| crystal | system | method | remark | result |
|---|---|---|---|---|
| an O vacancy with added NH near the interface of amorphous HfO2 on amorphous In2O3 | 2.4 Å into the amorphous In2O3 from interface 1 | DFT-HSE06 | one site in one model; the passivant doesn't stay bonded at the defect; this method missed its lab check | isotropic 14N hyperfine parameter at the most spin-polarized atom in charge state +1 21.9 MHz |
| N on O's site with added F near the interface of amorphous SiO$_2$ on amorphous InGaZnO$_4$ (model 2) | 6.4 Å into the a-InGaZnO$_4$ from interface 1 | DFT-HSE06 | one site in one model; this method missed its lab check | isotropic 14N hyperfine parameter at the most spin-polarized atom in charge state +3 47.1 MHz |
| V_O + N near the interface of a-Al$_2$O$_3$ on a-InGaZnO$_4$ | 6.4 Å into the a-InGaZnO$_4$ from interface 1 | DFT-HSE06 | one site in one model; the passivant doesn't stay bonded at the defect; this method missed its lab check | isotropic 14N hyperfine parameter at the most spin-polarized atom in charge state +4 14.5 MHz |